r2SCAN+rVV10 predicts that a reconstructed alpha-cristobalite SiO₂(101) slab with NH₂, 1.2 HCl per nm² adsorbed (1.63 nm² cell) (remark: from a provisional projection; the surface is metastable, as it has a lower form) has a baseline mean ICOHP per surviving Si–O back bond, prior to modification, surface Si that goes on to bond 1 added Cl of -8.91 eV and a post-modification mean ICOHP of surviving back bonds to O at surface Si bonded to 1 added Cl of -9.05 eV.

r2SCAN+rVV10 gives a hydroxylated tetragonal SrTiO₃(001) surface with SrO termination in reconstructed form, carrying OH that bridge two Sr and lattice OH, after 5.0 OH per nm² were exchanged for F (1.21 nm² cell) (remark: from a provisional projection) a baseline mean ICOHP per surviving Sr–O back bond, prior to modification, surface Sr that goes on to bond 1 added F of -0.72 eV and a post-modification mean ICOHP of surviving back bonds to O at surface Sr bonded to 1 added F of -0.68 eV.